Within HSE06 hybrid DFT, tetragonal PtAlIn in P4/nmm, #129 (under uniaxial strain of +1.5% in the [100] direction) is found to have a calculated band gap of 0.0 eV.

cubic Mo$_{3}$Al$_{2}$C in P4$_{1}$32, #213 ((110)-plane biaxial strain: +3%) was studied in DFT (PBEsol), where its calculated band gap equals 0.0 eV. Experiment gives unstrained Mo3Al2C (β-Mn type, P4332) a band gap of 0 eV (a metal, no gap).

Within DFT-LDA, a nanosheet of titanium disulphide (TiS$_{2}$) (biaxially strained in plane by +1%) (remark: doubtful: the gap is so narrow that the bands may be crossed or inverted) is found to have a calculated band gap of 0.1 eV.

Within HSE06 hybrid DFT, monoclinic Y$_{2}$ScBiS$_{6}$ in C2/m, #12 is found to have a calculated band gap of 1.3 eV.

Within HSE06+D3(BJ), triclinic C$_{16}$H$_{22}$N$_{2}$O$_{4}$S in P1, #1 is found to have a calculated band gap of 2.6 eV.

Within HSE06 hybrid DFT, orthorhombic Ag$_{2}$Cu$_{7}$ in Immm, #71 is found to have a calculated band gap of 0.0 eV.

Within WC, TaNbCo4 in P63mc (spins alternating (11-20) planes) is found to have a calculated band gap of 0.0 eV.

rhombohedral ZrTiSnS$_{6}$ in R3, #146 ((0001)-plane biaxial strain: -1%) was studied in DFT-LDA, where its calculated band gap equals 0.3 eV.

Within HSE06 hybrid DFT, orthorhombic CuAgGa$_{4}$As$_{2}$Te$_{4}$ in C222, #21 (2 GPa) is found to have a calculated band gap of 0.9 eV.

triclinic C$_{12}$H$_{4}$N$_{2}$Se$_{2}$ in P$\bar{1}$, #2 was studied in rVV10, where its calculated band gap equals 0.3 eV.

A sheet of PbFI was studied in LDA (VWN), where its calculated band gap equals 2.2 eV.

Within optPBE-vdW, YRu3AlSn in P-6m2 is found to have a calculated band gap of 0.0 eV.

Within HSE06 hybrid DFT, trigonal V$_{2}$TiSi$_{2}$C$_{5}$ in P3m1, #156 is found to have a calculated band gap of 0.0 eV.

Within WC, D03 triiron aluminide ((111)-plane biaxial strain: +1%) is found to have a calculated band gap of 0.0 eV. In the lab, unstrained Fe3Al (Fm-3m) shows a band gap of 0 eV (metallic, no gap).

NpOSe in P4/nmm (+2.4% uniaxial strain along [100], other dimensions held) was studied in TASK (remark: doubtful), where its calculated band gap equals 0.0 eV.

monoclinic InHfZr$_{2}$N$_{4}$ in P2/m, #10 was studied in HSE06 hybrid DFT, where its calculated band gap equals 0.0 eV.